Calculated properties

We ran optB86b-vdW on Ca4GdO(BO3)3 (#8) and found that its total magnetic moment per atom is 0.39 Bohr magnetons per atom.
When blue bronze K3Mo10O30 is calculated with r2SCAN meta-GGA, the cohesive energy is 5.51 eV per atom.